First-principles data

## orthorhombic platinum vanadium oxide PtVO$_4$ (Cmmm), start: HSE06
spin-polarised G₀W₀@HSE06 (with r2SCAN+U's spin-orbit coupling added) results
QP band gap E$_g$ (G0W0/HSE06, with SOC): 1.44 eV
conduction-band-edge exchange splitting ΔE$_{ex}$ (G₀W₀/HSE06 + SOC): 0.00 eV
onset of unoccupied d states measured from E$_C$ (G0W0+SOC, HSE06 starting point): 0.00 eV